First-principles data

* hexagonal B6ScTi2 in P6/mmm, in the unit cell of ScV2B6: r2SCAN phonon-induced electrical resistivity parallel to the basal plane at 300 K 4.684 μΩ·cm, phonon resistivity ρph parallel to c at T = 300 K 5.980 μΩ·cm, dimensionless electron–phonon coupling λel-ph 0.188, mean free path le of conduction electrons at 300 K 27.01 nm
* rhombohedral Ru3Si4W in R3: SevenNet-l3i5 (machine-learned potential) incompressibility 172 GPa
* cubic CdCl3Cs, (001)-plane biaxial strain: +1.5%: PBEsol (remark: without LO-TO splitting) highest phonon wavenumber at q = 0 (without LO–TO splitting) 247 cm^-1
* orthorhombic B4MnZr2 in Immm: HSE06 average DOS within approximately ±0.4 eV of the Fermi level 0.338 states/eV per atom, spin polarization near the Fermi level -0.84 %, largest atomic spin magnetic moment 3.980 μ_B